First-principles data

Compound; System; Functional; Born effective charge Z* of Ge (average) [e]; Born effective charge Z* of Zr (average) [e]; Born effective charge Z* of O (average) [e]
germanium-doped ZrO2 in the polar Pca2_1 phase, Ge on 6.25% of cation sites; (111) film, -2% biaxial strain, one Zr30Ge2O64 SQS; r2SCAN+rVV10; 4.46; 5.36; -2.65
ferroelectric orthorhombic phase of ZrO2 with 12.5% Ge on cation sites, the dopants in a cluster of adjacent sites; unstrained Zr28Ge4O64 supercell; r2SCAN+rVV10; 4.53; 5.35; -2.62